First-principles data

MoSeTe (#187)
functional: r2SCAN+rVV10
lowest ω_opt(Γ) (< 0 if imaginary): 24.51 cm^-1